Q: What does RPBE//r2SCAN+rVV10 give for the etch step (*O)SiF3 + HF(g) + H2O(g) → *OH + H2O(g) + SiF4(g) (HF breaking the last Si-O back bond, with H2O as the proton's relay; once the site has reacted with 2 HF) on α-cristobalite SiO2(101) with 4.9 NH2 per nm² (1.63 nm² cell) (remark: r2SCAN+rVV10 missed its lab check on barriers; a higher saddle may lie on the way; a lower path may exist; the saddle covers only a later part of the step; the surface is metastable, as it has a lower form)?
A: The barrier height relative to the separated reactants is 0.75 eV.